First-principles data

Formula  Space group  Case  Method  Remark  Result
hexagonal Sc3Ni2In3  P-62m  (10-11) face, without spin polarization  r²SCAN  -  surface energy 1.36 J/m2
orthorhombic Tl2SnTe3  Pnma  -  r²SCAN+rVV10  -  energy of formation -0.32 eV/atom
tetragonal RbInTe2  I4/mcm  -  DD-r²SCANH with spin-orbit coupling  -  computed band gap 1.96 eV
Zr5MnSb2  I4/mcm  -  r²SCAN  -  elongation of the equilibrium shape 1.17; flatness of the equilibrium shape 1; share of the equilibrium shape on its main form of face 27 %; mean surface energy of the equilibrium shape 1.481 J/m²; formation energy of a 5 nm particle -0.347 eV per atom; sphericity of the equilibrium shape 0.96
orthorhombic Mo2O4(PO4)  P2_12_12_1  -  r²SCAN+U  -  density 3.87 g/cm³; energy above competing phases 22 meV/atom; states at Fermi level 0.07 per eV per atom
monoclinic RhSn7W8O32  C2  -  r²SCAN  -  net moment 0.00 μB/atom
Ce2PbC2  C2/c  -  r²SCANh  the magnetic order is undecided  net moment 0.00 μB/atom
tetragonal CsBeP  P4/nmm  -  r²SCAN  -  density 2.96 g/cm³; energy above competing phases 156 meV/atom; cohesive energy 3.07 eV/atom; states at Fermi level 0.31 per eV per atom